{"compound": "clean Cu(111) + 6.1 H/nm²", "system": "recoil ejection of H from the surface, T = 0 K, cell area A = 0.66 nm², E_recoil = 2.816 eV, outward and ⊥ surface, outermost H bound to 3 substrate Cu atoms, single trajectory", "method": "r²SCAN molecular dynamics", "force on H at 2.39 fs (positive back toward the surface) [eV/Å]": 1.74, "force on H at 5.28 fs (positive back toward the surface) [eV/Å]": 1.93, "force on H at 9.55 fs (positive back toward the surface) [eV/Å]": 0.83, "force on H at 14.9 fs (positive back toward the surface) [eV/Å]": 0.34}
{"compound": "β-Si3N4(0001) with 6.0 Cl and 6.0 NH per nm²", "system": "recoil ejection of H from the surface, 5.4 eV primary knock-on atom H, 1.01 Å deeper than the outermost atom, 1 H–N bond to the slab, directed along the normal toward vacuum, 1.50 nm² cell, 0 K, one simulation", "method": "r²SCAN molecular dynamics", "force on H at 43.84 fs (positive back toward the surface) [eV/Å]": 0.01}
{"compound": "clean W(110) + 28.3 H/nm²", "system": "recoil ejection of H from the surface, outward normal impulse on an outermost hydrogen atom bound to 1 surface tungsten atom, recoil energy 2.563 eV, one trajectory in a 0.85 nm² simulation cell at 0 K", "method": "r²SCAN molecular dynamics", "force on H at 2.6 fs (positive back toward the surface) [eV/Å]": 2.43, "force on H at 6.39 fs (positive back toward the surface) [eV/Å]": 1.20, "force on H at 12.83 fs (positive back toward the surface) [eV/Å]": 0.31, "force on H at 22.17 fs (positive back toward the surface) [eV/Å]": 0.09, "force on H at 31.54 fs (positive back toward the surface) [eV/Å]": 0.04}